Calculated properties

| compound | method | remark | result |
|---|---|---|---|
| lone W adatom on a single pseudomorphic W layer supported on Ru(0001) | RPBE | not checked against measurements; the added element's arrangement is assumed | hopping diffusion barrier in the easiest direction 0.252 eV |
| lone Ru adatom on two epitaxial Ni monolayers strained to the in-plane lattice of the underlying Cu(100) | RPBE | not checked against measurements; the added element's arrangement is assumed | hopping diffusion barrier in the easiest direction 0.817 eV; barrier for exchange with a surface atom 0.637 eV |
| a single Mo adatom on W(110) with Co in a quarter of its top layer | r²SCAN+rVV10 | not checked against measurements; the added element's arrangement is assumed | hopping diffusion barrier in the easiest direction 1.037 eV; barrier for exchange with a surface atom 2.042 eV |